Calculated properties

Ag9Al5Si (space group R3, rhombohedral); r2SCAN+rVV10; density of states within about 0.4 eV of the Fermi level 0.212 states/eV per atom
Cu2TiF6 (space group P-31m); PBEsol (remark: doubtful: the cell is unstable against strain in DFT); elastic constant C11 99.11 GPa; elastic constant C12 84.72 GPa; elastic constant C13 88.74 GPa; elastic constant C33 128.1 GPa; elastic constant C44 -27.53 GPa
Hf6Sb2As (space group P-62m, hexagonal); r2SCAN+SOC; volume 20.8 Å³/atom
NbRu5Si4 (space group P4/mmm, tetragonal); r2SCAN+SOC (remark: doubtful: it includes the strain energy of another functional's geometry); formation energy -0.60 eV/atom